Computed values

single V atom on freestanding 1H-MoS2 monolayer with an S divacancy formed by removing the top and bottom S atoms of one column; rev-vdW-DF2 on r²SCAN+rVV10 geometries (remark: not checked against measurements); barrier to pass through the sheet from where it lands: 2.33 eV
reaction RuO(OH)* + H* → RuO* + H2O* on Al-terminated RuAl(100); rev-vdW-DF2 (remark: this method missed its lab check; a lower path, on which other bonds change too, may exist; only an estimate, as no saddle converged); activation barrier from the separately adsorbed reactants: 1.12 eV
alpha-Al2O3 (space group R-3c), interstitial Pt, charge 0, atom: O with 2 Al at 1.74 to 1.84 Å and 1 Pt at 1.91 Å, 1.9 Å from the defect; PBEsol ΔSCF on r²SCAN geometries (remark: such values missed their lab check); core-level O 1s binding-energy shift (relative to the perfect crystal): -0.68 eV
a single Co adatom on Co(0001) with Ge in a quarter of its top layer; transition-state theory on RPBE (remark: not checked against measurements; the added element's arrangement is assumed); rate per path of hopping in the easiest direction (25 °C): 450000 s⁻¹; rate per path of hopping in the easiest direction (100 °C): 1e+07 s⁻¹; rate per path of hopping in the easiest direction (250 °C): 3.4e+08 s⁻¹; rate per path of hopping in the easiest direction (400 °C): 2.4e+09 s⁻¹
c-Si, defect pair of a Se substitutional and O in an interstitial position, charge +1, Cs symmetry, atom: the defect's O, with 2 Si as neighbours; r2SCAN; single-atom (Einstein) wavenumber (stiffest axis, with all other atoms held): 1000 cm-1; single-atom (Einstein) wavenumber (middle axis, with all other atoms held): 262 cm-1; single-atom (Einstein) wavenumber (softest axis, with all other atoms held): 157 cm-1
bare NiAl(110), reaction [C6H6N]* + HfCl4 → Cl* + [C6H6N]HfCl3 at a full inhibitor layer of aniline (bound by aniline → C6H6N* + ½ H2; 4.3 per nm²), less one molecule per cell,, 0.92 nm² cell; r²SCAN+rVV10 (remark: not checked against measurements; from a constrained structure, not a true saddle); transition-state energy (relative to the separated reactants): -0.15 eV; activation barrier (from the adsorbed state): 0.49 eV
As2Se3 (space group No. 12), As-site Co, on the 4i site with 6 Se neighbours at a mean 2.68 Å; HSE06 (remark: this charge state isn't settled); distance from the Co atom to its nearest neighbour, Se (charge 0): 2.39 Å; displacement of the Co atom from the lattice site (charge 0): 0.18 Å; distance from the Co atom to its nearest neighbour, Se (charge -1): 2.56 Å; displacement of the Co atom from the lattice site (charge -1): 0.13 Å; distance from the Co atom to its nearest neighbour, Se (charge -3): 2.57 Å; displacement of the Co atom from the lattice site (charge -3): 0.26 Å
SiO2(101) (α-cristobalite, 4.9 single silanols/nm²), band of the antisymmetric deformation of CH3 bonded to C (12 modes per cell) at the reacting site after the step O-H* + Mo(NtBu)2(NMe2)2 → O-Mo(NtBu)2(NMe2)* + HNMe2, 1.6 nm² cell; rev-vdW-DF2 (remark: such values missed their lab check in r2SCAN+rVV10; the product may have lower forms); harmonic wavenumber (intensity-weighted mean): 1441 cm-1
interstitially incorporated Cu in amorphous Y2Si2O7, charge 0, mean over cells' lowest sites; r2SCAN (remark: this method missed its lab check; a learned potential made the glass); distance from Cu to its nearest atom: 1.98 Å
reaction star-C4* → CCC* + C* on Si-terminated IrSi(011) (axes b < a < c), star-C4: three bare carbon atoms around a fourth; r²SCAN+rVV10//rev-vdW-DF2 (remark: not checked against measurements); reaction energy (each species adsorbed separately): 0.30 eV
w-AlN, antisite N on the Al sublattice, net spin 1 μB at charge +3 and 0 μB at charge +2, in a metastable form at charge +2; r2SCAN (remark: one charge would lose its carrier to a band; such energies were too low in their lab check); vertical emission energy if radiative (electron capture at charge +3): 4.18 eV; vertical photoionization energy (hole release from charge +3): 0.72 eV
hexagonal La2O3 (space group P-3m1), Sn migration by the vacancy mechanism, path: the lowest for long-range travel within one plane, on La's site, paired with a vacancy of La, charge -2; HSE06 (remark: not checked against measurements); migration barrier: 1.39 eV
Si3N4/Si(001) interface, N atom (bonded to 1 H at 1.02 Å and 3 Si at 1.79 to 1.88 Å; bonded to the added H; 2.0 Å into the amorphous Si3N4 from the interface) at interstitial H (charge +1; 1.5 Å into the amorphous Si3N4 from the interface) in a stack; r²SCAN ΔSCF on HSE06 geometries (remark: atoms' shifts narrowly missed their lab check; one small model of the interface); core-level N 1s binding-energy shift (relative to the same atom without the defect): 2.82 eV
a-HfO2 (6.7 OH/nm²), reaction O-H* + HfCp2Me2 → O-Hf(C5H5)Me2* + CpH (HfCp2Me2 = bis(cyclopentadienyl)dimethylhafnium) at a full inhibitor layer of butanethiol (bound by BuSH + OH* → C4H9S* + H2O; 3.3 per nm²), 1.19 nm² cell, gas at 10 Pa; transition-state theory on optB88-vdW//r²SCAN+rVV10 (remark: not checked against measurements; a surface atom is drawn up, over an unknown barrier; an unconfirmed saddle; one patch of a glass that a learned potential made; with estimated vibrations); log10 of the rate constant of the reaction from the adsorbed state in s⁻¹ (250 °C): -14.2
isolated neutral P–Mo atom pair, lowest electronic state found, relative to the separate atoms; scalar-relativistic Hartree-Fock (remark: not checked against measurements); interaction energy (1.1 Å apart): 73.88 eV; interaction energy (1.2 Å apart): 48.07 eV; interaction energy (1.3 Å apart): 31.55 eV; interaction energy (1.4 Å apart): 20.33 eV; interaction energy (1.5 Å apart): 12.99 eV; interaction energy (1.6 Å apart): 8.200 eV
dissociative electron ionisation of an isolated HfCl3I molecule giving neutral HfCl2I, Cl⁺ and 2 outgoing electrons; ωB97M-V//ωB97X-D3(BJ) (remark: not checked against measurements); thermochemical threshold energy at 0 K: 18.20 eV
MoO2Cl* → MoOCl* + O* on Mo(110); harmonic transition-state theory on rev-vdW-DF2 (remark: this method missed its lab check on barriers); log10 of the forward rate constant in s⁻¹ (200 °C): 9.0; log10 of the forward rate constant in s⁻¹ (300 °C): 9.7; log10 of the forward rate constant in s⁻¹ (400 °C): 10.2; log10 of the backward rate constant in s⁻¹ (300 °C, per site at unit coverages): 4.3
amorphous InGaZnO4 of low density (5.24 g/cm³), In atom (bonded to 5 O at 2.06 to 2.29 Å), defect-free, quenched sample 3; LAK on r²SCAN geometries (remark: such values missed their lab check, which had only other elements; a learned potential made the glass); quadrupole coupling C_Q of ¹¹⁵In: -273 MHz
L10 PtCd, r2SCAN structure; HSE06; product ρλ of resistivity and mean free path (constant mean free path, along a): 14.0 ×10⁻¹⁶ Ω m²; product ρλ of resistivity and mean free path (constant mean free path, along c): 9.09 ×10⁻¹⁶ Ω m²; product ρλ of resistivity and mean free path (constant mean free path, from the conductivity's mean over directions): 11.8 ×10⁻¹⁶ Ω m²
Al2O3-covered GaN(0001), O atom (bonded to 3 Al at 1.74 to 1.88 Å; 2.7 Å from the defect's centre; 2.9 Å into the amorphous Al2O3 from the interface at the Ga face (0001) of GaN) at an O vacancy (charge 0; 4.8 Å into the amorphous Al2O3 from the interface at the Ga face (0001) of GaN) in a stack; PBEsol ΔSCF on HSE06 geometries (remark: atoms' shifts narrowly missed their lab check; one small model of the interface; the glass has partly ordered); core-level O 1s binding-energy shift (relative to the same atom without the defect): -0.26 eV; initial-state part of the O 1s shift (relative to the same atom without the defect): -0.07 eV; final-state (screening) part of the O 1s shift (relative to the same atom without the defect): -0.19 eV
clean (0001) surface of ruthenium, reaction MoO2Cl2 → MoO2Cl* + Cl* at a full inhibitor layer of aniline (bound by aniline → C6H6N* + ½ H2; 1.9 per nm²), less one molecule per cell,, 1.57 nm² cell, gas at 10 Pa; transition-state theory on r²SCAN+rVV10 (remark: not checked against measurements; an upper limit; with estimated vibrations); log10 of the net rate per site in s⁻¹, ignoring competing reactions (250 °C): 4.2; log10 of the net rate per site in s⁻¹, ignoring competing reactions (400 °C): 4.2; log10 of the net rate per site in s⁻¹, ignoring competing reactions (550 °C): 4.1
gas-phase reaction ZnMeBr → ZnBr + Me; CCSD(T)//PBE0-D3(BJ) (remark: the same calculation in ωB97M-V missed its lab check); bond dissociation enthalpy at 298 K: 322.5 kJ/mol
amorphous indium gallium oxide with an atomic In:Ga ratio of 1:1, In atom (bonded to 5 O; 3.83 Å from the defect) at an O vacancy holding one H (charge +1; as H on metal; the missing O was bonded to 1 In and 2 Ga; nearest metals Ga at 1.7 Å, In at 2.2 Å, Ga at 2.8 Å, In at 3.4 Å and Ga at 3.6 Å); HSE06 on r²SCAN geometries (remark: such values missed their lab check, which had only other elements; a learned potential made the glass; includes a lasting rearrangement of the glass); quadrupole coupling C_Q of ¹¹⁵In: -320 MHz
Ni at the Σ5 (210)[001] symmetric tilt grain boundary of Rh (fcc), substituting for Rh, 1.24 solute atoms per nm²; r2SCAN; shortest Ni-Rh distance: 2.33 Å; Bader charge of the Ni solute: 0.21 e; expansion normal to the boundary, relative to the clean one: -0.04 Å
bilayer-stepped 4H-SiC(0001), otherwise H-saturated, reaction SiHCl(g) → SiHCl* (addition to dangling bonds; the Si atom bridges the two sites) at two neighbouring atoms of a step's edge (bare C and bare C), 2.62 nm² cell; r²SCAN+rVV10; zero-point correction to the activation barrier (from the adsorbed state): -0.02 eV; zero-point correction to the transition-state energy (relative to the separated reactants): 0.12 eV; zero-point correction to the reaction energy (from the separated reactants to the product): 0.13 eV
amorphous mixed oxide of indium, gallium and zinc in the atomic proportions 1:1:2, In atom (bonded to 5 O; 3.27 Å from the defect) at interstitial H (charge -1; as H on metal; nearest metals Zn at 1.5 Å, In at 2.0 Å, In at 3.3 Å, Zn at 3.6 Å and In at 3.7 Å); r2SCAN (remark: not checked against measurements; a learned potential made the glass; usually not the lowest form at this charge; includes a lasting rearrangement of the glass; without the cell's charged background, about 0.2 eV higher per unit of positive charge; with the core hole its sign may differ); initial-state In 1s binding-energy shift (relative to its element's mean in the defect-free film): -0.12 eV; initial-state In 1s binding-energy shift (relative to the same atom without the defect): -0.04 eV
Mo3Al (space group No. 223), isolated [100] nanowire with a diameter of 0.48 nm, made, 6 atoms per repeat, as Al2Mo4, 300 K, current along the wire; RPBE on rescaled r²SCAN geometries (remark: not checked against measurements); ballistic conductance: 3.96 G₀; ballistic conductance per cross-sectional area: 1.64 ×10¹⁵ S/m²; ratio to the bulk's ballistic conductance per area: 2.91; ratio to the bulk's conductivity (at the same constant relaxation time): 4.75
initially adsorbate-free monoclinic ZrO2(-111) after uptake of 5.3 HF per nm², 1.33 nm² cell; HSE06//r²SCAN+rVV10 (remark: a rebuilt layer, which a real surface needn't reach); shift of the vacuum level from the unmodified surface (against the potential deep in the slab): 0.08 eV
(10-10) 180° domain wall in wurtzite Al0.630Sc0.370N, the zigzag inversion boundary IDB*, one random arrangement of 216 sites; r²SCAN on r²SCAN+rVV10 geometries (remark: not checked against measurements); wall energy: 155 mJ/m²; mean barrier for the wall to move one step, held flat: 315 mJ/m²
gaseous CoI(CO)3, name: tricarbonyliodocobalt; binary-encounter-Bethe (BEB) theory on Hartree-Fock orbitals with an ωB97M-V threshold (remark: not checked against measurements; its ionization threshold is unsure; Hartree-Fock's electronic state may differ from DFT's; a ground state's spin is unsure); electron-impact ionization rate coefficient (Maxwellian electrons, kT = 2 eV): 7.2e-16 m³/s; electron-impact ionization rate coefficient (Maxwellian electrons, kT = 3 eV): 4.6e-15 m³/s; electron-impact ionization rate coefficient (Maxwellian electrons, kT = 5 eV): 2.4e-14 m³/s; electron-impact ionization rate coefficient (Maxwellian electrons, kT = 10 eV): 1.1e-13 m³/s
amorphous mixed oxide of indium, gallium and zinc in the atomic proportions 2:2:1, O atom (bonded to 2 In and 1 Ga; 2.74 Å from the defect) at interstitial H (charge +1; as a hydroxyl; nearest metals Ga at 2.3 Å, Ga at 2.3 Å, Zn at 2.4 Å, Zn at 2.5 Å and In at 2.6 Å); r2SCAN (remark: not checked against measurements; a learned potential made the glass; includes a lasting rearrangement of the glass; without the cell's charged background, about 0.2 eV higher per unit of positive charge; with the core hole its sign may differ); initial-state O 1s binding-energy shift (relative to its element's mean in the defect-free film): -0.08 eV; initial-state O 1s binding-energy shift (relative to the same atom without the defect): 0.15 eV
reaction Ti(cyclo[CCHCHCHCH])(Cp)* → Ti(Cp)* + cyclo[CCHCHCHCH]* on Si-terminated C54-TiSi2(111); r²SCAN+rVV10//rev-vdW-DF2 (remark: the same calculation in rev-vdW-DF2 missed its lab check); activation barrier from the adsorbed reactant: 1.11 eV